DFT results

bare TiN(100), reaction [C6H5S]* + Mo(CO)6 → [C6H5S]Mo(CO)5* + CO at a full inhibitor layer of benzenethiol (bound by PhSH → C6H5S* + ½ H2; 2.8 per nm²), 1.78 nm² cell
functional: r2SCAN+rVV10
remark: not checked against measurements; an unconfirmed saddle; its electronic state is in doubt
transition-state energy relative to the adsorbed state: 1.16 eV

a-HfO2 (6.7 OH/nm²), reaction MoOCl4 → MoOCl3* + Cl*, 1.19 nm² surface unit cell, gas-phase pressure of 10 Pa
functional: transition-state theory on HSE06-D3(BJ)//r2SCAN+rVV10
remark: r2SCAN+rVV10 missed its lab check on sticking probabilities; a lower path may exist; a proton moves first, over the path's highest saddle; includes a rearrangement of the surface; one patch of a glass that a learned potential made; other bonds change too
log10 of the net rate per site in s⁻¹ at 150 °C, for this reaction in the absence of competing ones: 3.6
log10 of the net rate per site in s⁻¹ at 250 °C, for this reaction in the absence of competing ones: 3.0
log10 of the net rate per site in s⁻¹ at 350 °C, for this reaction in the absence of competing ones: 2.5
log10 of the net rate per site in s⁻¹ at 450 °C, for this reaction in the absence of competing ones: 2.1

methylated amorphous SiO2 with 2.8 Si-CH3/nm² and 1.4 OH/nm² (model of SiOCH), reaction C10H23Si* + H2 → C10H24Si + H* at a full inhibitor layer of (dimethylamino)dimethyl(octyl)silane (bound by SiMe2(nOct)(NMe2) + H* → SiC10H23* + C2H7N; 0.7 per nm²), 1.45 nm² surface unit cell, gas-phase pressure of 10 Pa
functional: transition-state theory on rev-vdW-DF2//r2SCAN+rVV10
remark: r2SCAN+rVV10 missed its lab check on layers' densities and losses; crowded by its periodic images; one patch of a glass that a learned potential made; the slab may have a lower form
Arrhenius activation energy for reaction from the adsorbed state (250 °C): 2.50 eV
log10(k/s⁻¹) from the adsorbed state at 250 °C: -13.1
log10 of the reverse rate constant in s⁻¹ at 250 °C: -2.4
log10 of the reactive uptake coefficient at 250 °C: -26.1

bare (0001) face of ruthenium, reaction Ru(acac)2(CO)2 → Ru(acac)2(CO)* + CO* (Ru(acac)2(CO)2 = bis(acetylacetonato)dicarbonylruthenium) at a full inhibitor layer of acetylacetone (enol) (bound by Hacac → C5H7O2* + ½ H2; 2.5 per nm²), less one molecule per cell,, 1.57 nm² surface unit cell, gas-phase pressure of 10 Pa
functional: transition-state theory on optB88-vdW//r2SCAN+rVV10
remark: not checked against measurements; the product can fall back, so it assumes a further step that takes 1 s; with estimated vibrations
log10 of the net rate per site in s⁻¹ at 150 °C, for this reaction in the absence of competing ones: -2.9
log10 of the net rate per site in s⁻¹ at 250 °C, for this reaction in the absence of competing ones: -3.7
log10 of the net rate per site in s⁻¹ at 350 °C, for this reaction in the absence of competing ones: -5.6

bare (110) face of tungsten, reaction MoCp2H2 → MoH(C5H5)2* + H* (MoCp2H2 = bis(cyclopentadienyl)dihydridomolybdenum) at a full inhibitor layer of butanethiol (bound by BuSH → C4H9S* + ½ H2; 6.1 per nm²), less one molecule per cell,, surface cell area 1.48 nm²
functional: rev-vdW-DF2//r2SCAN+rVV10
remark: not checked against measurements; from a constrained structure, not a true saddle; other bonds change too; the inhibitors move aside, over an unknown barrier; the reference layer relaxed to a lower form; the top may be a constrained point on the way into the layer
transition-state level, with the zero of energy at the separated reactants: 1.55 eV
change in transition-state energy due to the inhibitor (inhibited − uninhibited, most favorable site on each): 6.03 eV